First-principles data

PBEsol at r2SCAN's lattice gives the S_C–S_C pair in carbon (space group Fd-3m, #227) (+1 charge state, C_2h symmetry) a ⟨d(S–C)⟩ over 3 neighbours of the defect's second S atom of 1.710 angstrom and an average distance between one of the two defect S atoms and 3 neighboring C atoms of 1.710 angstrom.